DFT results

Formula; Symmetry; Method; Remark; Result
ScPd9In2; P4/mmm; r²SCAN; -; DOS at the Fermi level 0.69 per eV per atom
Fe4CoRh; C2/m; r²SCAN; -; "magnetic polarization J 2.30 T; spin polarization P at the Fermi energy -46 %"
V5GeSi2; I4/mcm; r²SCAN; -; "number of electrons in occupied 3p states per Si atom 3.0; Si 3p-band center vs. EF (occupied states) -4.21 eV"
La2PdZnAs2O2; P-4m2; r²SCAN; metallic, and in good metals electrons carry most of the heat; "Pugh's ratio B/G 2.45; speed of sound (longitudinal) 4.25 km/s; speed of sound (transverse waves) 2.18 km/s; average elastic wave velocity vm 2.45 km/s; θ_Debye 274 K; κ_min 0.68 W m-1 K-1"
SrEuMgWO6; F-43m; r2SCAN shifted to the HSE06 gap; -; "direct absorption coefficient at 589 nm 30 per μm; ideal PCE at 0.5 μm absorber thickness (direct transitions only) 25.6 %"
PaSe2BrCl; P-1; r2SCAN+rVV10; -; net magnetization 0.20 Bohr magnetons per atom
Hf2C; P-3m1; r²SCAN; -; "real part of the dielectric function at 633 nm 2.4; absorptive part ε2 of the complex permittivity for 633 nm light 12"
C12H18N4O6U; P-1; r2SCAN+rVV10; -; "number of electrons in occupied 5f states per U atom 2.5; centroid of the occupied U 5f PDOS (E_VBM = 0) -2.12 eV; number of electrons in occupied 2p states per C atom 2.7; centroid of the occupied C 2p PDOS (E_VBM = 0) -4.85 eV; number of electrons in occupied 2p states per O atom 4.5; centroid of the occupied O 2p PDOS (E_VBM = 0) -3.02 eV"
Eu2SiO4; Pnma; r2SCAN shifted to the HSE06 gap; -; "computed absorption threshold measured from the band-gap energy 0.24 eV; E_onset (direct absorption, α = 10/μm) 3.29 eV; direct absorption coefficient at 589 nm 0.00 per μm; ideal PCE at 0.5 μm absorber thickness (direct transitions only) 12.6 %"
(NH4)2NbCl6; Fm-3m; r2SCAN+rVV10; -; "number of electrons in occupied 3p states per Cl atom 5.5; centroid of the occupied Cl 3p PDOS (E_VBM = 0) -3.89 eV"
AgZn4Al2; R-3m; r²SCAN; -; "Ag 4d projected DOS at the Fermi level (states/eV per Ag atom) 0.040; Zn 3d projected DOS at the Fermi level (states/eV per Zn atom) 0.007; Al 3p projected DOS at the Fermi level (states/eV per Al atom) 0.29"
Cs4AuI2Br; P2/m; HSE06; -; "computed Eg^dir 4.03 eV; computed fundamental gap including spin–orbit effects 3.92 eV; computed direct gap Eg,dir with spin-orbit coupling included 3.96 eV"